DFT results

rhombohedral AlZn3Nb2 in R-3m | DFT-r2SCAN | reflectivity at 450 nm 50 % | reflectivity at 550 nm 50 % | reflectivity at 633 nm 48 % | reflectivity at 650 nm 48 %
orthorhombic Pd6Li5Ge in Cmmm | DFT-r2SCAN | real dielectric function ε1(633 nm) -9.6 | imaginary part of the dielectric constant at a wavelength of 633 nm 15
BaZnTiSe4 in P4/nbm | r2SCAN+rVV10 | electron band mass 1.30 m_0
monoclinic Al2Si2O9H4 in Cc | r2SCAN+rVV10 | per-atom electron population of the occupied Al(3p) states 0.7 | Al 3p-band center vs. VBM (occupied states) -3.75 eV | per-atom electron population of the occupied H(1s) states 0.3 | H 1s-band center vs. VBM (occupied states) -5.49 eV | per-atom electron population of the occupied Si(3p) states 0.9 | Si 3p-band center vs. VBM (occupied states) -5.04 eV
tetragonal Zn4Cu3Pd in I4/mmm | DFT-r2SCAN | abs(CQ) for Zn 4.49 MHz | maximum zinc nuclear quadrupole resonance (NQR) frequency 1.34 MHz
monoclinic Bi2Ba in P21/m | r2SCAN+rVV10 | ΔEf -0.82 eV per atom
tetragonal MoMnSr2O6 in I4/m | DFT-HSE06 | theoretical VBM–CBM gap 1.46 eV
MgPd5In4 in P4/mmm | DFT-r2SCAN | NN Mg–Pd separation 2.78 Å | NN Pd–In separation 2.80 Å